Computed values

Calculations on rhombohedral Au4In3Sb2Sn3 (R3m, No. 160) (+1% (0001) biaxial strain) with OFR2 yield a N(E) within ~0.4 eV of EF of 0.437 states/eV per atom.
Calculations on tetragonal InMgPtRu (P4/mmm, No. 123) with vdW-DF-cx yield a N(E) within ~0.4 eV of EF of 0.733 states/eV per atom.
With r²SCAN+D3(BJ)-ATM+SOC, we obtain for orthorhombic Ag4La3Pd4 (Immm, No. 71) a N(E) within ~0.4 eV of EF of 0.469 states/eV per atom.
With MS0, we obtain for orthorhombic moly disilicide (Pnma, No. 62) a N(E) within ~0.4 eV of EF of 0.092 states/eV per atom.
Calculations on orthorhombic plumbic oxide (Pnma, No. 62) (+1.5% equibiaxial strain in (010), other strain components zero) with PBEsol (remark: doubtful: the average over energy may be far from the value at the Fermi level itself, and can even change the other way) yield a N(E) within ~0.4 eV of EF of 0.598 states/eV per atom.
With r2SCAN, we obtain for SrFeCr2O8 (P-3m1) (+2% uniaxial strain along [11-20], other dimensions held) a N(E) within ~0.4 eV of EF of 0.248 states/eV per atom, an electron spin polarization in an energy window around EF of -99.46 %, a max. atomic spin moment ms of 3.790 μ_B, a ΔE vs. the undeformed cell of 2.444 meV/atom and a longitudinal stress in uniaxial tension (+) or compression (−) of 2.716 GPa.
With r2SCAN, we obtain for tetragonal Na2O6RuSc (I4/mmm, No. 139) a N(E) within ~0.4 eV of EF of 0.365 states/eV per atom.
With PBEsol, we obtain for rhombohedral FeMoTi3V3 (R-3, No. 148) a N(E) within ~0.4 eV of EF of 1.248 states/eV per atom.
With r2SCAN, we obtain for monoclinic S6Sc5 (C2/m, No. 12) a N(E) within ~0.4 eV of EF of 0.408 states/eV per atom.
Calculations on cubic palladium diselenide (Pa-3, No. 205) (under an applied pressure of 6 GPa) with AM05 yield a N(E) within ~0.4 eV of EF of 0.541 states/eV per atom.
With HISS+SOC, we obtain for orthorhombic SSc4Se2Si (Fmmm, No. 69) a N(E) within ~0.4 eV of EF of 0.297 states/eV per atom.
Calculations on monoclinic Mo4STe9Zr (Cm, No. 8) with LDA yield a N(E) within ~0.4 eV of EF of 0.393 states/eV per atom.